First-principles data

DFT (r2SCAN) run on YAl3C3 (space group R3m) finished: shear modulus = 131 GPa, Young's modulus = 311 GPa